| crystal | symmetry | system | method | remark | result |
|---|---|---|---|---|---|
| BiHg₂ | P6/mmm | - | DFT-LDA | - | mean Fermi velocity 9.019 10⁵ m/s |
| B2 RuAl | Pm-3m | - | DFT (PBEsol) | doubtful | mean Fermi velocity 5.657 10⁵ m/s |
| TlAlAs2 | P4/mmm | at 4.5 GPa | r2SCAN meta-GGA | - | mean Fermi velocity 9.360 10⁵ m/s |
| Mn2FeCo | P4/mmm | +2% uniaxial strain along [001] | DFT (PBEsol) | - | mean Fermi velocity 2.474 10⁵ m/s; spin polarisation near the Fermi level 74.68 %; largest spin moment on one atom 2.318 μB; energy relative to the unstrained cell 2.132 meV/atom; uniaxial stress, positive in tension 3.027 GPa |
| CPbSiSn | Pmm2 | - | DFT (PBEsol) | doubtful | mean Fermi velocity 7.453 10⁵ m/s |
| In₂NSb | R3m | - | DFT (PBEsol) | doubtful | mean Fermi velocity 5.176 10⁵ m/s |
| Se | Pmma | biaxially strained by +2.4% in the (100) plane, cell otherwise fixed | vdW-DF2 | doubtful | mean Fermi velocity 8.074 10⁵ m/s |
| AlCo | P6₃/mmc | - | DFT-LDA | doubtful | mean Fermi velocity 2.925 10⁵ m/s |
| InPtAgGa | F-43m | - | r2SCAN meta-GGA | - | mean Fermi velocity 7.829 10⁵ m/s |
| NiAl2 | P-3m1 | -1.6% uniaxial strain along [0001] | rev-vdW-DF2 | doubtful | mean Fermi velocity 5.822 10⁵ m/s |
| AlSb | Pm-3m | - | r2SCAN meta-GGA | doubtful | mean Fermi velocity 13.99 10⁵ m/s |
| CuO₂Tl | R3̄m | - | DFT (PBE) | - | mean Fermi velocity 2.227 10⁵ m/s |
| In | I4₁/amd | - | DFT (PBE) | doubtful | mean Fermi velocity 12.16 10⁵ m/s |
| ordered Sn₀.₅Ge₀.₅ | Fm3̄m | - | PW91 | doubtful | mean Fermi velocity 13.39 10⁵ m/s |
| AuPd | R3̄m | - | DFT (PBE) | - | mean Fermi velocity 4.966 10⁵ m/s |
| EuGe2-type BaSi₂ | - | - | r2SCAN meta-GGA | doubtful | mean Fermi velocity 5.711 10⁵ m/s |